We ran PBE on GeO8Sn3 in #71 and found that its energy of mixing ΔE_mix (reference states: SnO2 and GeO2, both in space group P42/mnm) is 30.41 meV atom⁻¹.